First-principles data

Ni3Fe2Mn (110) [Pmmm, no. 47], d_slab = 8.1 Å
functional: PBEsol
WF: 4.91 eV

FeB-type ZrGe (100), d_slab = 10.5 Å
functional: PBEsol
WF: 2.82 eV

Mo4GaS8 [F-43m], (001) surface, 14.5 Å film
functional: AM05
remark: doubtful
WF: 4.86 eV

rock-salt LaSb [Fm-3m], (001) surface, 9.7 Å film
functional: PBEsol
WF: 3.70 eV

AlWAs (110) [I4mm, no. 107], d_slab = 11.6 Å
functional: PBEsol
WF: 4.19 eV

CuPt-type In0.5Ga0.5P (11-20), d_slab = 6.0 Å
functional: LDA
WF: 5.05 eV

ordered Hf0.75Zr0.25N (100) [Imm2, no. 44], d_slab = 7.8 Å
functional: LDA
WF: 4.14 eV

Pt3Se4Te2 [P3m1, no. 156], ultrathin sheet, 2-layer
functional: LDA
remark: doubtful
WF: 5.08 eV

Mn3Ge (0001) [P63/mmc, no. 194], d_slab = 6.3 Å
functional: PBE
WF: 4.51 eV

Bi2Ca (001) [Cmcm, no. 63], d_slab = 6.8 Å
functional: AM05
WF: 3.63 eV

MoHfN2 (11-20) [P-6m2, no. 187], d_slab = 3.6 Å
functional: PBEsol
WF: 3.26 eV

HfSiC2 (10-10) [P63mc, no. 186], d_slab = 14.6 Å
functional: PBEsol
WF: 4.36 eV